Simulation summary

CaTiO$_2$Te [P3m1], +6.75% shear strain between [0001] and [1-100]; SevenNet-0 (machine-learned potential); lowest optical phonon frequency at Γ (imaginary shown as negative) 32.92 1/cm
rutile SnO$_2$, +1.2% biaxial strain in the (001) plane; rigid-ion Morse (force field); lowest optical phonon frequency at Γ (imaginary shown as negative) 169.2 1/cm
Al$_2$PCl$_2$Br [P2/m]; PBE+D3(BJ); lowest optical phonon frequency at Γ (imaginary shown as negative) 16.58 1/cm; average high-frequency dielectric constant 3.857
GeSi$_3$ [P-6m2]; optB88-vdW; lowest optical phonon frequency at Γ (imaginary shown as negative) 67.23 1/cm